Computed values

tantalum digermanide in P3212, Zn incorporated on the Ge sublattice (ZnGe), 1-in-18 replacement by AM05 (remark: doubtful: it includes the strain energy of another functional's geometry) -> energy of substitution 0.20 eV
AsPSnZn in I212121 by PBEsol+D3(BJ) (remark: doubtful: it includes the strain energy of another functional's geometry) -> E_form -0.11 eV atom⁻¹
Ge2NbO8Y in I-4m2, Al incorporated on the Ge sublattice (AlGe) (site 1 of 2), 1-in-8 replacement by GGA-PBEsol -> energy of substitution -1.24 eV
InLa3MnS7 in P63 by B1WC (remark: not the ground state; doubtful) -> calculated band-gap energy 2.69 eV
Ga2Te5 in I4/m, Nb substituting for Ga, 25% Nb by r²SCAN -> M_tot per cell 2 Bohr magnetons, maximum local spin moment 1.477 Bohr magnetons
InPd2Ti in P63/mmc, (10-10) face, 3.8 Å thick layer by GGA-PBEsol -> surface energy γ 1.88 J/m2
silicon ditelluride in P41212 by GGA-PBEsol -> effective mass of electrons 0.46 m0
ClHOSr in P63mc, (11-20) face, 8.2 Å thick layer by r2SCAN+D4 (remark: doubtful: it includes the strain energy of another functional's geometry) -> surface energy γ 0.55 J/m2
silica in P212121 by DD-r2SCANH -> calculated width of the largest electronic gap close to EF 10.52 eV, calculated energy gap between occupied and unoccupied states 10.52 eV [expt.: SiO2 (amorphous): band gap 9.3 eV (photoconductivity)]
Al6La2PtSi4 in R-3m, (10-11) face, 10.8 Å thick layer by HSE (remark: doubtful: it includes the strain energy of another functional's geometry) -> surface energy γ 1.21 J/m2
TiCoNi2 in P4/mmm, Al substituting for Co, 1 in 8 by r²SCAN (remark: doubtful) -> energy of substitution -0.34 eV
AlCu6Mg in P-6m2 by AM05 -> N(E) within ~0.4 eV of EF 0.296 states/eV per atom
Mg3S5SeZn3 in Cm, neutral vacancy on the S sublattice (VS) (site 2 of 3), pure-element reservoirs, 36-atom supercell by vdW-DF-cx (remark: doubtful: it includes the strain energy of another functional's geometry) -> ΔEf 4.04 eV
zinc cyanamide in I-42d, Hg incorporated on the Zn sublattice (HgZn), 1-in-12 replacement by PET-OMat-S+D3(BJ) (machine-learned potential) -> energy of substitution 2.23 eV
L12 Al3Tm, (111) face, 4.8 Å thick layer by GGA-PBEsol -> surface energy γ 1.31 J/m2
Rh6VW in P-6m2, neutral C interstitial defect (C_i), calculated in a cell of 24 atoms by rev-vdW-DF2 -> N(E) within ~0.4 eV of EF 0.742 states/eV per atom
double perovskite AlO₆Sr₂Ta in Fm-3m, cubic, Bi at the Al position, on 1 of 4 sublattice sites by r²SCAN (remark: doubtful: two programs disagree under PBEsol) -> energy of substitution 8.86 eV
Zr2SnS6 in P-3m1 by HSE06+D3(BJ) -> calculated width of the largest electronic gap close to EF 1.718 eV, calculated energy gap between occupied and unoccupied states 1.718 eV
Rb2LiInF6 in Fm-3m by TASK -> calculated width of the largest electronic gap close to EF 8.310 eV, calculated energy gap between occupied and unoccupied states 8.310 eV
alpha-cristobalite BeF2 in P41212, Cl substituting for F, 1 in 16 by r²SCAN -> c 6.631 Å, mean dopant-site bond length (CN = 2) 2.059 Å, ΔV/V (per-atom volumes) 11.74 %
TaW2 in P63/mmc by r2SCAN-L -> atomic volume 17.5 Å³ per atom
As4Ca2CoNi3 in C222, Mn incorporated on the Ni sublattice (MnNi) (4-fold site), 1-in-9 replacement by r²SCAN -> energy of substitution -0.04 eV
Ag4Cu3 in R-3m, neutral N interstitial defect (N_i), copper-rich, 28 atoms/cell by LDA (remark: doubtful: it includes the strain energy of another functional's geometry) -> ΔEf -0.10 eV
Cs2I4Te in I4/mmm, (101) face, 6.4 Å thick layer by r²SCAN -> conduction band minimum below the vacuum level 3.21 eV
RbNaS in P4/nmm, Ag substituting for Na, 1 in 8 by OFR2 -> energy of substitution 1.43 eV
Au2NiZn2, (001) slab, roughly 11 angstroms thick, using the ordered phase's crystallographic axes by GGA-PBEsol -> N(E) within ~0.2 eV of EF 0.457 states/eV per atom
Ni2Sn in P63/mmc, (11-20) surface, 8.5 Å film by HISS -> N(E) within ~0.2 eV of EF 0.416 states/eV per atom
Cd4S4SeZn in P1 by BEEF-vdW -> harmonic mean of the directional hole effective masses 0.301 m0
Sn7GeTe8 in Cm by LDA (remark: doubtful: it includes the strain energy of another functional's geometry) -> E_form -0.23 eV atom⁻¹
Sc4RhInGa2 in R-3m, (11-20) surface, 9.5 Å film by HSE -> N(E) within ~0.2 eV of EF 0.512 states/eV per atom
As4In2SnZn in I-42m by r²SCAN -> lattice parameter a 5.991 Å, c 11.98 Å
Mg3Se2S in Pm by AM05 -> harmonic mean of the directional hole effective masses 0.642 m0